Calculated properties

compound  system  theory  remark  core-level Rh 3d5/2 binding energy (from the Fermi level, calibrated to one measured line) [eV]  core-level Rh 3d5/2 binding-energy shift (relative to the substrate's own line) [eV]  initial-state part of the Rh 3d5/2 shift (relative to the substrate's own line) [eV]  final-state (screening) part of the Rh 3d5/2 shift (relative to the substrate's own line) [eV]
clean Rh(111)  surface Rh atom (bonded to 9 Rh, and to 2 C of the adsorbate; 0.2 Å above the adsorbate-free surface's top heavy atom) beside the adsorbed product of the step Cu(acac)2 → Cu(acac)* + acac*, coverage 1.01 per nm²  r2SCAN ΔSCF on r2SCAN+rVV10 geometries  its lab check passed, but had no case like this; the product may have lower forms  307.08  -0.14  -0.40  0.26